DFT results

α-cristobalite SiO2(101) with a single-silanol density of 4.9 nm⁻², band of the symmetric Ru-C stretch of C bonded to O and Ru (mixed with the skeletal bend at CH bonded to two C and Ru; skeletal bend at C bonded to O and Ru; one mode per cell) at the reacting site after the step Ru(chd)(CO)3 → Ru(chd)(CO)2* + CO (chd = 1,3-cyclohexadiene), slab model with a cell area of 1.6 nm²
functional: r²SCAN+rVV10
remark: such values missed their lab check in r2SCAN+rVV10; the product may have lower forms
harm. freq.: 522 cm^-1